When the reaction Mo(C6H6)(CO)3(g) + 3/2 H2O2(g) → Mo(s) + C6H6(g) + 3 CO2(g) + 3/2 H2(g) is calculated with CCSD(T) with measured sublimation enthalpies, the ΔH(298 K) of reaction is -5.79 eV. When a surface Ti atom (bonded to H and 8 Si, and to P of the adsorbate; level with the adsorbate-free surface's top heavy atom) beside reacted PH3 (split into PH2 (on Si and Ti) and H (on Si and Ti)) on clean (001) face of TiSi2 in the C54 structure (at a coverage of 0.64/nm²) is calculated with RPBE ΔSCF on r²SCAN+rVV10 geometries (remark: its lab check passed, but had no case like this; the thin slab distorts; the surface is metastable, as it has a lower form; its calibration, in a metal, may not carry over; other products may be lower), the Ti 2p3/2 binding energy (referenced to the Fermi level, calibrated to one measured line) is 453.85 eV. When Ni at an Al site of the [1-10] Σ9 (221) symmetric tilt grain boundary in NiAl with the CsCl structure (antisite coverage of 1 atom per 0.74 nm²) is calculated with RPBE (remark: not checked against measurements; the cut leaves faces that lie above the crystal's plain ones), the ΔW_sep per antisite atom (Rice-Wang, negative for embrittlement), antisite atom in its lowest-energy site on either fracture surface is 0.00 eV. We ran LAK on r²SCAN geometries on an O atom (bonded to 2 Ga and 1 Zn at 1.80 to 1.96 Å) in amorphous InGaZnO_x (In/Ga/Zn molar ratio 1/1/2) (undefected host, quenched structure no. 5) (remark: such values missed their lab check; a learned potential made the glass) and found that its ¹⁷O quadrupole coupling C_Q (eQV_zz/h) is 5.53 MHz. We ran HSE06 on Pca2₁ ZrO2 with 3.12% Ba on cation sites, compensated by vacancies on 1.56% of O sites (zero stress, one Zr31BaO63 special quasirandom structure (SQS)) (remark: not checked against measurements) and found that its calculated E_gap (counting any defect levels) is 5.32 eV. We ran ωB97X-D3(BJ) on the vapor-phase conversion of RhCl(CO) into Rh(SiH2Cl)Cl2(CO) via SiH2Cl2 oxidative addition and found that its standard entropy of activation at 298 K (p° = 1 bar) on the triplet surface with respect to infinitely separated reactants is -142.2 J/(mol K) and its zero-point energy contribution to the activation enthalpy relative to the separated reactants on the triplet pathway is -1.0 kJ mol⁻¹. We ran r2SCAN on an O atom (bonded to 1 In and 2 Ga; 2.72 Å from the defect) at an O vacancy (charge 0; the missing O was bonded to 2 In and 1 Ga; nearest metals In at 1.6 Å, In at 1.8 Å, In at 2.7 Å, Ga at 2.8 Å and Ga at 3.4 Å) in amorphous InGaZnO_x (In/Ga/Zn molar ratio 2/1/1) (remark: such values missed their lab check; a learned potential made the glass) and found that its ¹⁷O quadrupole coupling C_Q (eQV_zz/h) is 4.67 MHz and its asymmetry parameter of the nuclear quadrupole interaction is 0.46. We ran r²SCAN+rVV10 on AlN (10-10) surface, bare before adsorption, with 19.4 × 10¹⁴ F atoms/cm² adsorbed (lateral cell area of 0.93 nm²) (remark: a rebuilt layer, which a real surface needn't reach; from a provisional projection) and found that its initial mean ICOHP of intact Al–N backbonds, surface Al later bonded to 1 added F is -5.84 eV and its mean ICOHP of the intact Al–N back bonds after modification, for surface Al bonded to 1 added F is -5.76 eV.